First-principles data

[LDA (VWN)] GaNiPt4 [Cmmm], (010) facet, 11.1 Å film: magnetization M = 0.14 μ_B/atom
[DFT-PBEsol] MnCO3 [P2/c] (remark: not the ground state): maximum spin magnetic moment on a single atom = 4.306 Bohr magnetons; vs experimental value: MnCO3 (calcite, R-3c): ordered moment = 5 μB (for Mn)
[DFT-PBEsol] zinc telluride [F-43m], Nb substitutional on Zn (Nb_Zn), 1 in 16 (remark: doubtful): computed largest energy gap near the Fermi level = 0.670 eV; vs experimental value: undoped ZnTe (cubic, F-43m): band gap = 2.25 eV (300 K)
[DFT-r2SCAN] Ti2PbN [R-3m]: unit-cell parameter a = 3.224 angstrom, length of lattice vector c = 20.41 angstrom, calculated density = 8.595 g/cm³, average nearest-neighbor distance = 2.342 angstrom, mean interatomic distance between lead and its 12 nearest neighbouring atoms = 3.137 angstrom